Mg-Ir compound Mg₅Ir₃ (space group Cmmm); r2SCAN; formation energy -0.30 eV/atom
Ta-V-W compound Ta₃VW₂ (space group P4/mmm); r2SCAN; formation energy -0.07 eV/atom
chromium iron boride (Cr₂FeB₂) (space group Immm); r2SCAN; nearest neighbours (B–B) 1.74 Å; nearest neighbours (Fe–B) 2.02 Å; nearest neighbours (Cr–B) 2.20 Å
Y-Co-Ni compound YCo₂Ni (space group R3̄m); r2SCAN; plasma frequency 2.09 eV; rms Fermi velocity 2.23 ×10⁵ m/s; resistivity times mean free path 28.1 ×10⁻¹⁶ Ω m²; lowest plasma frequency 1.11 eV; highest plasma frequency 2.44 eV; resistivity times mean free path along best axis 21.4 ×10⁻¹⁶ Ω m²
barium gadolinium bismuth oxide (Ba₂GdBiO₆) (space group C2/m); r2SCAN; electron mass (at 5° from the normal to the bc plane) 0.51 m_e; electron mass (across that direction) 0.49 m_e
C₅H₁₀N₂O (space group Cc); r2SCAN+rVV10; energy above hull 93 meV/atom; cohesive energy 4.42 eV/atom; density 1.23 g/cm³
zirconium iron antimonide (Zr₁₀FeSb₅) (space group I422); r2SCAN; volume 21.7 Å³/atom
Cs4P2Se9 (space group C2/c); HSE06; theoretical band gap 2.44 eV